Calculations on Al(CH3)F* → Al(CH3)* + F* on Al/Ni-terminated NiAl(110) with RPBE//rev-vdW-DF2 (remark: the top lies below the separated reactants or products) yield an activation barrier from the adsorbed reactant of 0.64 eV.